DFT results

crystal	case	functional	remark	result
(001)-oriented ferroelectric KNbO₃ film (P4mm) sandwiched between short-circuited nickel-terminated NiAl(001) electrodes	16 cation planes thick, ending in NbO2 below and KO above, CsCl-type NiAl strained to fit the film, abrupt single-domain model, polarized toward the top interface, reached by spontaneous reversal from the opposite polarity, planes counted from the interface that the polarization points away from	r²SCAN+rVV10	not checked against measurements	density of states at the Fermi level in cation plane 13 0.0085 per eV per cation; density of states at the Fermi level in cation plane 14 0.00091 per eV per cation; density of states at the Fermi level in cation plane 15 0.15 per eV per cation; density of states at the Fermi level in cation plane 16 0.026 per eV per cation
shorted capacitor of tetragonal (P4mm) BaTiO₃ (001) on SrO-ended SrRuO₃(001) and under SrO-ended SrMoO₃(001)	17 cation planes thick, ending in TiO2, cubic perovskite SrRuO3 and cubic perovskite SrMoO3 strained to fit the film, abrupt single-domain model, polarized away from the top interface, planes counted from the interface that the polarization points away from	r²SCAN+rVV10	not checked against measurements	density of states at the Fermi level in cation plane 13 0.00033 per eV per cation; density of states at the Fermi level in cation plane 14 3.1e-05 per eV per cation; density of states at the Fermi level in cation plane 15 0.0044 per eV per cation; density of states at the Fermi level in cation plane 16 0.0014 per eV per cation; density of states at the Fermi level in cation plane 17 0.076 per eV per cation